Computed values

a-SiO₂ (4.1 OH/nm²), C atom (in a molecule with no bond to the surface; bonded to 3 H and C; one of 4 alike) of intact adsorbed Si(OEt)4, coverage 0.69 per nm² | PBEsol ΔSCF on r²SCAN+rVV10 geometries (remark: not checked against measurements; one small patch, and a learned potential made the glass; the surface is metastable, as it has a lower form) | core-level C 1s binding-energy shift (relative to C bonded to 3 H and C in gaseous Si(OEt)4) -0.04 eV